r2SCAN gives O-decorated Σ5 (210)[001] symmetric tilt GB in face-centred cubic Rh (solute concentration per unit boundary area: 1.24 nm⁻²) (remark: this method missed its lab check) a strongest-binding-site segregation energy, relative to the most stable site in bulk Rh (negative if bound) of -1.50 eV.